First-principles data

At the a collision-limit estimate on ωB97M-V//PBE0-D3(BJ) level, the gas-phase reaction AlBr3(thf) → AlBr3 + THF (thf: tetrahydrofuran) (remark: not checked against measurements) shows a log10 of an upper bound on the high-pressure rate constant in s⁻¹ at 200 °C of 1.9, a log10 of an upper bound on the high-pressure rate constant in s⁻¹ at 300 °C of 4.8 and a log10 of an upper bound on the high-pressure rate constant in s⁻¹ at 400 °C of 6.9. According to DFT (PBEsol), a rutile TiO2/GeO2 (001) superlattice (3 and 3 cation planes in turn, stress-free, space group Amm2, the ideal rutile cell's axes a ≤ b, single domain at 0 K and fixed strain) (remark: the same calculation in r2SCAN+rVV10 missed its lab check; the cell is polar, so this may be a frozen ferroelectric's response; undoped rutile TiO2 comes out much too soft) has a smallest eigenvalue of the static dielectric tensor of 26.8, a middle principal value of the diagonalised static permittivity tensor of 36.2 and a largest principal static dielectric constant of 57.9. According to RPBE, B2 ScCu (Pm-3m) (remark: not checked against measurements) has a ρλ at constant λ of 9.98 ×10⁻¹⁶ Ω m². According to HSE06-D3(BJ)//r²SCAN+rVV10, the reaction Si2H5* + H* → SiH2* + SiH4(g) (elimination from an adsorbed fragment; the group's SiH3 leaves with the other site's H) at neighbouring atoms of two dimers in one row (Si-Si2H5 and Si-H) on otherwise H-covered Si(001) with a (2×1) reconstruction (2.36 nm² surface cell) (remark: not checked against measurements) has a reaction energy with products at infinite separation of 1.34 eV, a ΔE_rxn (adsorbed products, before desorption) of 1.01 eV and a desorption energy of the gas-phase product of 0.33 eV. At the transition-state theory on r²SCAN+rVV10 level, the reaction Mo(CO)6 → Mo(CO)5* + CO* at a full inhibitor layer of 1,2,4-triazole (bound by triazole → C2H3N3*; 2.6 per nm²) on clean Mo(110) surface (cell footprint 1.54 nm², gas pressure set to 10 Pa) (remark: not checked against measurements; from a constrained structure, not a true saddle; other bonds change too; the inhibitors move aside, over an unknown barrier; the top may be a constrained point on the way into the layer; with estimated vibrations) shows a log10 of the reverse rate constant in s⁻¹ at 250 °C of -4.2. At the r²SCAN-D4//ωB97X-D3(BJ) level, the gas-phase dissociative ionization e⁻ + GaMe(OMe) → Ga(OMe)⁺ + CH3 + 2 e⁻ (remark: not checked against measurements) shows a thermodynamic threshold (T = 0 K) of 9.86 eV. At the r²SCAN on r²SCAN+rVV10 geometries level, an N atom (bonded to 2 C, and to Hf of the surface) of intact adsorbed pyridine on a-HfO2 (6.7 OH/nm²) (coverage = 0.84/nm2) (remark: one small patch, and a learned potential made the glass) shows a Bader effective charge of nitrogen in the ground state of -1.34 e, a final-state partial charge on N from Bader analysis, including the charge of the core hole of -1.20 e and a change in adsorbate Bader electron population from the ground state to the core-hole state (overestimates electron transfer) of 0.18. At the r²SCAN-D4/SMD//B3LYP-D4 level, the aqueous cleavage of the Ge-Si bond of GeH-Si at a corner of a ten-atom cage cut from silicon and capped with H, as on a (111) face, with Si elsewhere (a cluster model of SiGe) by HF (3 additional explicit water molecules, 1 M etchant, direct pathway without adduct formation) (remark: this method missed its lab check; ωB97M-V's barriers for Ge and SiGe are far above those from measured etch rates) shows a ΔG‡ at 25 °C (maximum rise in G from the reactants or any prior minimum) of 184.9 kJ/mol and a lg(k/s⁻¹) per bond from Eyring theory at 25 °C and c(etchant) = 1 mol/L of -19.6. At the DFT (PBEsol) level, the Σ3 (111)[1-10] symmetric tilt grain boundary in bcc W (tensile test perpendicular to the GB plane at 0 K with fixed in-plane lattice parameters, 30-site bicrystal 4.5 Å wide at its narrowest, GBs 14 Å apart, E_cut = 520 eV) (remark: not checked against measurements; usually a few % past an instability) shows a theoretical strength σth (maximum normal stress in tension) of 47.1 GPa. At the harmonic transition-state theory on rev-vdW-DF2 level, the reaction cyclo[CCH(O)CH2CH2CCHCH2CH2]* + O* → cyclo[CCH(O)CH2CH2CCHCH2CH]* + OH* on Ru(0001) (remark: this method missed its lab check on barriers) shows a log10 k_fwd (s⁻¹ per site, unit coverages) at 200 °C of 0.3, a log10 k_fwd (s⁻¹ per site, unit coverages) at 300 °C of 2.6, a log10 k_fwd (s⁻¹ per site, unit coverages) at 400 °C of 4.2 and a base-10 logarithm of the per-site reverse rate constant in s⁻¹ at 300 °C and unit coverages of 5.4. According to harmonic transition-state theory on optB88-vdW//rev-vdW-DF2, the elementary step CHCC* → CH* + C2* on Ni-terminated δ-phase Ni2Si(100) (b < a < c setting) (remark: the same calculation in rev-vdW-DF2 missed its lab check on barriers) has a log₁₀ of the forward rate constant kf (s⁻¹) at 200 °C of -2.4, a log₁₀ of the forward rate constant kf (s⁻¹) at 300 °C of 0.3, a log₁₀ of the forward rate constant kf (s⁻¹) at 400 °C of 2.1 and a base-10 logarithm of the per-site reverse rate constant in s⁻¹ at 300 °C and unit coverages of 4.4. According to DFT (r2SCAN), wurtzite AlN containing 8.33 at.% indium relative to total cations (stress-free, single Al44In4N48 special quasirandom structure, lowest-barrier path found without constraints for polarization reversal in 48 formula units) (remark: not checked against measurements) has a transition-state energy for polarization switching, relative to the initial polar state of 88.7 meV per formula unit. At the HSE06 on r²SCAN geometries level, a Ga atom (bonded to 4 O; to 6 O without the defect; 2.38 Å from the defect) at an O vacancy (charge +2; the missing O was bonded to 2 In and 1 Ga; nearest metals Ga at 2.4 Å, In at 2.5 Å, In at 2.5 Å, Ga at 3.0 Å and Zn at 3.1 Å) in amorphous InGaZnO4 (a-InGaZnO4) (remark: such values missed their lab check; a learned potential made the glass) shows a ⁷¹Ga quadrupole coupling C_Q (eQV_zz/h) of -22.0 MHz. At the r²SCAN+rVV10 level, a regular Hf-O bond near the interface of amorphous HfO2 on amorphous In2O3 (2.0 Å into the amorphous HfO2 from interface 1, total charge 0, reaction: among the atoms of Hf-O + HF, a step that breaks In-O, In-O, In-O, In-O, In-O, Hf-O, Hf-O, Hf-F, Hf-O, Hf-O and Hf-F and forms In-O, In-O, In-O, In-O, Hf-O, Hf-O, Hf-F, Hf-F, Hf-O and Hf-O) (remark: one path at one site in one model; may include a change elsewhere in the stack; not checked against measurements) shows an energy change from the isolated neutral site and gaseous HF to the initial state of -1.29 eV and an EFS relative to neutral site + HF(g) of -0.75 eV. At the r²SCAN with HSE06 band edges level, the point defect W_Ca in CaF2 (Fm-3m, #225) shows a ZPL energy for hole capture by the +1 charge state of 5.62 eV, a Franck-Condon shift dFC for capture of a hole by a center of charge +1 of 2.73 eV, an avg. phonon energy (h⁺ capture at q = +1) of 37 meV, a lower-bound Huang-Rhys factor for capture of a hole by the defect with charge +1 of 72.7, a classical nonradiative hole-trapping barrier (defect charge +1 before capture) of 0.77 eV and a luminescence band width at 300 K for capture of a hole by the defect with charge +1 of 0.96 eV. According to RPBE//r²SCAN+rVV10, the reaction Al(acac)2* + F* + Hacac(g) → Al(acac)3* + HF(g) at the added Al atom (originally bonded to 5 F) on α-AlF3(01-12) with one added AlF3 unit (1.92 nm² cell) (remark: not checked against measurements; a state may be metastable; crowded by its periodic images) has a reaction energy ΔE for taking up the ligand of 1.72 eV.